Simulation summary

## Ir3 Mg2 Si1 (Cmmm)
r2SCAN results
Fermi-level density of states: 0.18 per eV per atom

## Sr2Rh2Sb (C2/c)
r2SCAN results
Fermi-level density of states: 0.20 per eV per atom

## Cd1 F6 K1 Rb2 (P2_1/c)
r2SCAN results
Fermi-level density of states: 0.87 per eV per atom

## V4As3 (C2/m)
r2SCAN results
Fermi-level density of states: 0.42 per eV per atom

## Ru1 Zn5 (Cmmm)
r2SCAN results
Fermi-level density of states: 0.34 per eV per atom

## Ag1 In6 Sr1 (P4/mmm)
r2SCAN results
Fermi-level density of states: 0.26 per eV per atom

## Ba1 Co1 Ni1 P2 (I-4m2)
r2SCAN results
Fermi-level density of states: 0.63 per eV per atom

## Ir6 Ni5 W1 (Immm)
r2SCAN results
Fermi-level density of states: 0.86 per eV per atom

## Bi2 Ho6 Rh1 (P-62m)
r2SCAN+rVV10 results
Fermi-level density of states: 0.47 per eV per atom

## La6 P2 Pt1 Se3 (C2/m)
r2SCAN+rVV10 results
Fermi-level density of states: 0.54 per eV per atom

## Mn5 Rh6 Zn1 (Immm)
r2SCAN results
Fermi-level density of states: 0.68 per eV per atom

## Mg1 N4 Ti3 (Cmmm)
r2SCAN results
Fermi-level density of states: 0.31 per eV per atom